Computed values

When Heusler MnCo2Si [Fm-3m] (+2% biaxial strain in the (111) plane) is calculated with HSE, the total magnetic moment per atom is 1.27 Bohr magnetons per atom. Experimentally, unstrained MnCo2Si (L2_1 Heusler, Fm-3m) has a saturation moment per atom of 1.25 μB. When MgCd2SSe2 [Cmc21] is calculated with r2SCANh, the calculated minimum direct energy gap is 2.595 eV. When BaPbZr2O6 [Amm2] is calculated with GGA-PBEsol, the calculated bandgap energy is 3.25 eV. We ran DD-r2SCANH on P [R-3m] (at 6 GPa) and found that its calculated minimum direct energy gap is 1.749 eV. In experiments on P (black phosphorus, Cmce) at ambient pressure, the band gap is 0.3 eV (direct). We ran LDA on Co2AgCu [P4mm] and found that its total magnetic moment per atom is 0.73 Bohr magnetons per atom. When BeHgZn2Se4 [R3m] (+3% uniaxial strain along [0001]) is calculated with r²SCAN, the electron band mass is 0.10 m_e. We ran vdW-DF on AgCuAl2S4 [I-42m] ((001)-plane biaxial strain: +1%) and found that its calculated bandgap energy is 1.68 eV. We ran r²SCAN on RuFeP4 [P2/m] ((001)-plane biaxial strain: +2%) and found that its mean atomic volume is 14.1 Å3/atom. When TiMnTe4 [C2/m] (under an applied pressure of 8 GPa) is calculated with optB88-vdW, the calculated bandgap energy is 0.00 eV. We ran GGA-PBEsol on Ta2SnSe4 [Imm2] ((100)-plane biaxial strain: +2.4%) and found that its mean atomic volume is 23.7 Å3/atom. When SnMgS2 [I-42d] is calculated with MN15, the calculated bandgap energy is 2.30 eV. When Co5Ti6 [Immm] is calculated with PET-OMat-S (machine-learned potential) (remark: without LO-TO splitting), the maximum zone-center phonon frequency (no LO-TO splitting) is 311 cm^-1.